rhombohedral nickel rhodium fluoride (NiRhF₆) in R3̄, (101̄0) surface, 5.7 Å thick; DFT-PBEsol; surface energy: 0.5 J/m²
LaIrRhSnP in P4/nmm, (100) surface, 4.1 Å film; PET-OMat-S (machine-learned potential); surface energy: 0.9 J/m²
BiPO4 in Cmcm, (100) surface, 10.5 Å film; DFT-r2SCAN; surface energy: 0.5 J/m²
monoclinic Ru₂CuAl₆ intermetallic in C2/m, (100) surface, 8.4 Å thick; MACE-MPA-0 (machine-learned potential); surface energy: 1.4 J/m²
tetragonal HfZr₄Ag intermetallic in P4/mmm, (110) surface, 4.4 Å thick; PET-OMat-S (machine-learned potential); surface energy: 1.3 J/m²
tetragonal MnFe₇ intermetallic in I4/mmm, (100) surface, 9.9 Å thick; DFT-PBEsol; surface energy: 3.0 J/m²
monoclinic CoPdNi intermetallic in C2/m, (100) surface, 21.3 Å thick; r²SCAN+rVV10; surface energy: 2.3 J/m²
IrB3 in P63/mmc, (11-20) surface, 4.4 Å film; r²SCAN+SOC (remark: doubtful: it includes the strain energy of another functional's geometry); surface energy: 2.1 J/m²
cubic titanium manganese cobalt germanide (TiMnCoGe) in F4̄3m, (110) surface, 6.1 Å thick; DFT-r2SCAN (remark: doubtful: it includes the strain energy of another functional's geometry); surface energy: 1.8 J/m²
RbLiWO4 in I-4, (100) surface, 8.6 Å film; SG4 (remark: doubtful: it includes the strain energy of another functional's geometry); surface energy: 0.2 J/m²
orthorhombic yttrium copper oxide (Y₃CuO) in Cmcm, (100) surface, 5.3 Å thick; DFT-r2SCAN; surface energy: 1.3 J/m²
orthorhombic YB₂C (010) in Pbam, 13.6 Å thick; DFT-r2SCAN; surface energy: 2.7 J/m²
monoclinic calcium lanthanum silver telluride (CaLaAgTe₃) in P2₁/m, (001) surface, 9.5 Å thick; DFT (LDA) (remark: doubtful: it includes the strain energy of another functional's geometry); surface energy: 0.4 J/m²
monoclinic scandium aluminum niobium oxide (Sc₂AlNbO₇) in Cm, (010) surface, 8.9 Å thick; vdW-DF3-opt1 (remark: doubtful: it includes the strain energy of another functional's geometry); surface energy: 1.4 J/m²
tetragonal Mo₃Cr₄ intermetallic in I4/mmm, (110) surface, 6.3 Å thick; HISS (remark: doubtful: it includes the strain energy of another functional's geometry); surface energy: 3.6 J/m²
tetragonal CaPd₄Sn₂ intermetallic in I4/mcm, (101) surface, 8.7 Å thick; optPBE-vdW (remark: doubtful: it includes the strain energy of another functional's geometry); surface energy: 1.1 J/m²
rhombohedral Y₂SiSe (101̄0) in R3̄m, 4.7 Å thick; DFT-PBEsol; surface energy: 1.2 J/m²
wurtzite CdO in P63mc, (10-10) surface, 12.6 Å film; DFT-HSE06; surface energy: 0.8 J/m² [experimental value: CdO (Fm-3m): mean surface energy 0.5 J/m² (rough surface enthalpy from heat of dissolution of powder, heat of solution calorimetry)]
orthorhombic cesium nickel sulfide (Cs₂Ni₃S₄) in Fmmm, (110) surface, 5.0 Å thick; PET-OMat-S (machine-learned potential); surface energy: 0.6 J/m²
tetragonal calcium ruthenium carbide (CaRu₂C₂) in I4/mmm, (100) surface, 3.8 Å thick; DFT-HSE06 (remark: doubtful: it includes the strain energy of another functional's geometry); surface energy: 1.4 J/m²
monoclinic cesium iodide (CsI₄) in P2₁/c, (001) surface, 10.2 Å thick; PET-MAD-S 1.6 (machine-learned potential); surface energy: 0.1 J/m²
monoclinic Co₄PtNi₈ intermetallic in C2/m, (100) surface, 11.7 Å thick; SevenNet-0 (machine-learned potential); surface energy: 2.3 J/m²
tetragonal Ru₄RhAl₅ intermetallic in P4/m, (101) surface, 10.8 Å thick; r²SCAN+SOC (remark: doubtful: it includes the strain energy of another functional's geometry); surface energy: 2.8 J/m²
hexagonal scandium tantalum nitride (ScTaN₂) in P6₃/mmc, (112̄0) surface, 4.6 Å thick; DFT-r2SCAN; surface energy: 3.0 J/m²